compound & space group & system & method & result \\
\hline
ScZnRhO4 & Imma, #74 & - & r2SCAN & longest Rh bond length in the first coordination shell 2.070 angstrom \\
NbRh & P2/m & at 3 GPa & r2SCAN & longest Rh bond length in the first coordination shell 2.898 angstrom; volume strain ε_V -1.272 % \\